Simulation summary

[r²SCAN] MgGa2O4 (space group Cm, #8): average atomic basin volume of magnesium from Bader analysis = 4.5 Å3, average atomic basin volume of gallium from Bader analysis = 7.7 Å3, average atomic basin volume of oxygen from Bader analysis = 12.8 Å3
[r²SCAN] YNi6Si6 (space group P-4b2, #117): average atomic basin volume of yttrium from Bader analysis = 14.3 Å3, average atomic basin volume of nickel from Bader analysis = 12.5 Å3, average atomic basin volume of silicon from Bader analysis = 12.3 Å3
[r2SCAN+U] Bi2CoSbO8 (space group Cmmm): average atomic basin volume of bismuth from Bader analysis = 13.9 Å3, average atomic basin volume of cobalt from Bader analysis = 9.8 Å3, average atomic basin volume of antimony from Bader analysis = 9.4 Å3, average atomic basin volume of oxygen from Bader analysis = 13.4 Å3
[r²SCAN] RuRh2Zn (space group P4/mmm, #123): average atomic basin volume of ruthenium from Bader analysis = 13.4 Å3, average atomic basin volume of rhodium from Bader analysis = 14.8 Å3, average atomic basin volume of zinc from Bader analysis = 11.0 Å3
[r2SCAN+U] LiCuPtO4 (space group Imma, #74): average atomic basin volume of lithium from Bader analysis = 3.4 Å3, average atomic basin volume of copper from Bader analysis = 9.1 Å3, average atomic basin volume of platinum from Bader analysis = 12.1 Å3, average atomic basin volume of oxygen from Bader analysis = 13.1 Å3
[r2SCAN+rVV10] C24H38N6O4P2PdS4 (space group P-1, #2): average atomic basin volume of sulfur from Bader analysis = 27.1 Å3
[r²SCAN] Mn2Ga2Si (space group P-3m1, #164): average atomic basin volume of manganese from Bader analysis = 11.8 Å3, average atomic basin volume of gallium from Bader analysis = 16.2 Å3, average atomic basin volume of silicon from Bader analysis = 16.1 Å3
[r²SCAN] AlCr5S8 (space group F-43m): average atomic basin volume of aluminum from Bader analysis = 5.7 Å3, average atomic basin volume of chromium from Bader analysis = 10.8 Å3, average atomic basin volume of sulfur from Bader analysis = 24.3 Å3
[r2SCAN+U] CrW2O6 (space group P3): average atomic basin volume of chromium from Bader analysis = 7.6 Å3, average atomic basin volume of tungsten from Bader analysis = 10.4 Å3, average atomic basin volume of oxygen from Bader analysis = 11.6 Å3
[r²SCAN] Mg3Pd (space group Cmcm, #63): average atomic basin volume of magnesium from Bader analysis = 9.7 Å3, average atomic basin volume of palladium from Bader analysis = 49.6 Å3
[r²SCAN] Co5PdPt2 (space group I4/mmm): average atomic basin volume of cobalt from Bader analysis = 10.6 Å3, average atomic basin volume of palladium from Bader analysis = 14.2 Å3, average atomic basin volume of platinum from Bader analysis = 17.3 Å3
[r²SCAN] Ba2Pd4AgSb3 (space group P-4m2): average atomic basin volume of barium from Bader analysis = 25.8 Å3, average atomic basin volume of palladium from Bader analysis = 22.2 Å3, average atomic basin volume of silver from Bader analysis = 20.8 Å3, average atomic basin volume of antimony from Bader analysis = 26.1 Å3
[r²SCAN] K2Sn2Ge2O7 (space group P-3m1, #164): average atomic basin volume of potassium from Bader analysis = 19.3 Å3, average atomic basin volume of tin from Bader analysis = 26.1 Å3, average atomic basin volume of germanium from Bader analysis = 8.0 Å3, average atomic basin volume of oxygen from Bader analysis = 16.3 Å3
[r²SCAN] Zr2Cr4Ge3C3 (space group C2/c, #15): average atomic basin volume of zirconium from Bader analysis = 12.8 Å3, average atomic basin volume of chromium from Bader analysis = 9.6 Å3, average atomic basin volume of germanium from Bader analysis = 19.0 Å3, average atomic basin volume of carbon from Bader analysis = 11.3 Å3
[r²SCAN] La2ScMg (space group P4/mmm, #123): average atomic basin volume of lanthanum from Bader analysis = 33.0 Å3, average atomic basin volume of scandium from Bader analysis = 31.4 Å3, average atomic basin volume of magnesium from Bader analysis = 26.9 Å3
[r²SCAN] Mn9Co7 (space group Pm-3m, #221): average atomic basin volume of manganese from Bader analysis = 11.1 Å3, average atomic basin volume of cobalt from Bader analysis = 12.7 Å3